Calculations on Mo2CoAl3 (space group R-3m) with SevenNet-l3i5 (machine-learned potential) yield an elastic tensor component C44 of 92.17 GPa, a polycrystalline Poisson's ratio ν (Hill average) of 0.334, an aggregate compressional wave velocity VP of 7.220 km/s, a transverse acoustic velocity vT in polycrystalline form of 3.603 km/s and an elastic-constant Debye temperature TD of 500.3 K. With r2SCAN meta-GGA, we obtain for LaPt3 (space group Pm-3m, no. 221) an elastic tensor component C44 of 60.40 GPa, a polycrystalline Poisson's ratio ν (Hill average) of 0.350, an aggregate compressional wave velocity VP of 3.760 km/s, a transverse acoustic velocity vT in polycrystalline form of 1.805 km/s and an elastic-constant Debye temperature TD of 227.6 K. With BEEF-vdW, we obtain for NaCuSe (space group P63/mmc, no. 194) an elastic tensor component C44 of 12.39 GPa, a polycrystalline Poisson's ratio ν (Hill average) of 0.285, an aggregate compressional wave velocity VP of 3.929 km/s, a transverse acoustic velocity vT in polycrystalline form of 2.155 km/s and an elastic-constant Debye temperature TD of 259.3 K. Calculations on CaAgPb2 (space group P4/nmm, no. 129) with DFT (PBEsol) yield an elastic tensor component C44 of 11.43 GPa, a polycrystalline Poisson's ratio ν (Hill average) of 0.353, an aggregate compressional wave velocity VP of 2.736 km/s, a transverse acoustic velocity vT in polycrystalline form of 1.304 km/s and an elastic-constant Debye temperature TD of 148.0 K. Calculations on LaFe2Zn2C (space group P4/mmm, no. 123) with DFT (PBEsol) (remark: doubtful: the cell is unstable against strain in DFT) yield an elastic tensor component C44 of 94.30 GPa, a polycrystalline Poisson's ratio ν (Hill average) of 0.248, an aggregate compressional wave velocity VP of 5.857 km/s, a transverse acoustic velocity vT in polycrystalline form of 3.391 km/s and an elastic-constant Debye temperature TD of 466.7 K. With PET-OMat-S (machine-learned potential), we obtain for BeMnO2 (space group I-42d, no. 122) (on the lattice of BeCdO2) an elastic tensor component C44 of 78.97 GPa, a polycrystalline Poisson's ratio ν (Hill average) of 0.270, an aggregate compressional wave velocity VP of 6.753 km/s, a transverse acoustic velocity vT in polycrystalline form of 3.790 km/s and an elastic-constant Debye temperature TD of 568.3 K. Calculations on Cr7Ni (space group Im-3m, no. 229) with DFT (PBEsol) (remark: doubtful) yield an elastic tensor component C44 of 124.2 GPa, a maximum atom-resolved spin moment of 0.931 μB, a polycrystalline Poisson's ratio ν (Hill average) of 0.268, an aggregate compressional wave velocity VP of 7.017 km/s, a transverse acoustic velocity vT in polycrystalline form of 3.949 km/s and an elastic-constant Debye temperature TD of 584.6 K. With PET-OMAD-S+D3(BJ) (machine-learned potential), we obtain for Sb2S2Se (space group R3m) an elastic tensor component C44 of 34.04 GPa and a polycrystalline Poisson's ratio ν (Hill average) of 0.296. Calculations on ordered In0.8Ga0.2P0.8As0.2 (space group I-4m2, no. 119) with MACE-MPA-0 (machine-learned potential) yield an elastic tensor component C44 of 38.82 GPa, a polycrystalline Poisson's ratio ν (Hill average) of 0.311, an empirically predicted hardness HV of 4.289 GPa, an aggregate compressional wave velocity VP of 4.726 km/s, a transverse acoustic velocity vT in polycrystalline form of 2.474 km/s and an elastic-constant Debye temperature TD of 278.0 K. Calculations on ordered PbGe0.25Si1.75 (space group P3m1, no. 156) with PET-OMat-S (machine-learned potential) yield an elastic tensor component C44 of 3.25 GPa and a polycrystalline Poisson's ratio ν (Hill average) of 0.400. Calculations on Ba3SrRh2O9 (space group P-3m1, no. 164) with PET-OMat-S (machine-learned potential) yield an elastic tensor component C44 of 52.00 GPa, a polycrystalline Poisson's ratio ν (Hill average) of 0.265, an aggregate compressional wave velocity VP of 4.997 km/s, a transverse acoustic velocity vT in polycrystalline form of 2.827 km/s and an elastic-constant Debye temperature TD of 370.3 K. With MACE-MPA-0+D3(BJ) (machine-learned potential), we obtain for BaHfAs2O8 (space group P-3m1, no. 164) an elastic tensor component C44 of 38.41 GPa, a polycrystalline Poisson's ratio ν (Hill average) of 0.267, an aggregate compressional wave velocity VP of 4.754 km/s, a transverse acoustic velocity vT in polycrystalline form of 2.681 km/s and an elastic-constant Debye temperature TD of 348.8 K.